{"compound": "PtCu3Al4", "space_group": "Im-3m", "method": "rVV10", "mean atomic volume [Å³ per atom]": 13.9}
{"compound": "rock salt InTe", "system": "Bi_In, 1 in every 16 substituted", "method": "r2SCAN+SOC", "density of states N(E) averaged over approximately E_F ± 0.4 eV [states/eV per atom]": 0.439}
{"compound": "Y2Ni2Te", "space_group": "P-6m2", "system": "Ni_i^{0}, pure-element reservoirs, 35-atom supercell", "method": "r2SCAN+rVV10", "remark": "doubtful: it includes the strain energy of another functional's geometry", "formation energy E_f [eV]": 0.55}
{"compound": "TiCrN2", "space_group": "P-3m1", "system": "Sn substituting for Cr (site 1 of 2), 1 in 12", "method": "DFT-r2SCAN", "remark": "not the ground state", "cell parameter a [Å]": 2.996, "length of lattice vector c [Å]": 14.54, "avg. dopant–NN distance (6 neighbors) [Å]": 2.147, "relative change in volume per atom [%]": 1.584}